Simulation summary

monoclinic ZrO2 (P21/c), Hf on Zr's site next to La on Zr's site, charge 0, spin 1/2, about C1 symmetry, nucleus: Zr with 7 O at 2.01 to 2.35 Å, 2.12 Å from the atom with the most spin
functional: r2SCAN on HSE06 geometries
remark: a lower, rearranged state exists; the isotropic part lacks core polarization; in a test radical the isotropic part was over 25% off the all-electron value
⁹¹Zr anisotropic hyperfine coupling constant b (A∥ = a + 2b): -1.04 MHz

ordered Hf0.5Zr0.5O2 (Pc, monoclinic), Ag dopant on a Hf site (AgHf), polar orthorhombic phase, Hf and Zr in alternate (001) planes, charge 0, spin 1/2, about C1 symmetry, nucleus: Zr with 7 O at 2.09 to 2.26 Å, 2.09 Å from the atom with the most spin
functional: r2SCAN on HSE06 geometries
remark: hardly checked against measurements for such a metal; the isotropic part lacks core polarization; in a test radical the isotropic part was over 25% off the all-electron value
⁹¹Zr anisotropic hyperfine coupling constant b (A∥ = a + 2b): -0.74 MHz

hafnium(IV) oxide (Pca21, orthorhombic), Zr dopant on a Hf site paired with an Y dopant on a Hf site (ZrHf–YHf), charge +1, spin 1, about C1 symmetry, nucleus: Zr with 7 O at 2.03 to 2.26 Å, part of the defect, 4.37 Å from the atom with the most spin
functional: PBEsol on HSE06 geometries
remark: the electron may be partly the host's own; the isotropic part lacks core polarization
⁹¹Zr anisotropic hyperfine coupling constant b (A∥ = a + 2b): 0.11 MHz

zircon (ZrSiO4), H at an interstitial site paired with an Y dopant on a Zr site (H_i–Y_Zr), charge -1, spin 1/2, about C1 symmetry, nucleus: Zr with 8 O at 2.16 to 2.35 Å and 1 H at 2.55 Å, with the most spin
functional: PBEsol on HSE06 geometries
remark: hardly checked against measurements for such a metal; this charge is never the stable one; the orbital term is left out, and may be large; the isotropic part lacks core polarization
⁹¹Zr anisotropic hyperfine coupling constant b (A∥ = a + 2b): 20.1 MHz